DFT results

| Compound | Symmetry | Case | Method | Remark | M$_{tot}$ (q = +7) [Bohr magnetons] |
|---|---|---|---|---|---|
| monoclinic HfO2 | P21/c | S on O's site next to interstitial Li | DFT-HSE06 | S_O–Li_i(+7) may not be converged; the host may rearrange around S_O–Li_i(+7); a level of S_O–Li_i may be missing | 0 |